compound  symmetry  case  functional  result
Sc4CN  C2/m  (010) surface, 4.9 Å film  r²SCAN+D3(BJ)  electronic DOS in a window of about ±0.2 eV centered on the Fermi energy 1.006 states/eV per atom
V3GaC  Cmcm  (110) surface, 8.5 Å film  DFT-HSE06  electronic DOS in a window of about ±0.2 eV centered on the Fermi energy 0.369 states/eV per atom
RhNiCuGa  F-43m, no. 216  (110) slab, 6.1 Å thin film  DFT-r2SCAN  electronic DOS in a window of about ±0.2 eV centered on the Fermi energy 0.888 states/eV per atom
RhPt2Pd8  C2/m  (110) surface, 11.2 Å film  DFT-PBEsol  electronic DOS in a window of about ±0.2 eV centered on the Fermi energy 2.036 states/eV per atom
LaPt4CuGa2  R-3m  (11-20) surface, 10.6 Å film  DFT-r2SCAN  electronic DOS in a window of about ±0.2 eV centered on the Fermi energy 0.409 states/eV per atom
BaAu3Si  I4mm, no. 107  (100) slab, 9.3 Å thin film  HSEsol+SOC  electronic DOS in a window of about ±0.2 eV centered on the Fermi energy 0.406 states/eV per atom
TiNiAl2  -  (001) film, about 12 Å thick (on the ordered crystal's own axes), with Ag for the outermost Al  DFT-PBEsol  electronic DOS in a window of about ±0.2 eV centered on the Fermi energy 0.601 states/eV per atom
Ti4NiZn  P4/mmm, no. 123  (110) slab, 8.4 Å thin film  r²SCAN+rVV10  electronic DOS in a window of about ±0.2 eV centered on the Fermi energy 0.825 states/eV per atom; maximum spin magnetic moment on a single atom 1.132 μ_B